DFT results

- RbSnSb (space group P63mc): DFT-r2SCAN valence-band DOS effective mass 0.913 mₑ, VB1–VB2 splitting at the VBM 0.80 eV, electron Fermi surface complexity factor 0.9
- NbSbO4Cl2 (space group Pm): r²SCAN+rVV10 valence-band DOS effective mass 2.92 mₑ, VB1–VB2 splitting at the VBM 0.28 eV, minimum splitting between the top two valence bands near the VBM 0.22 eV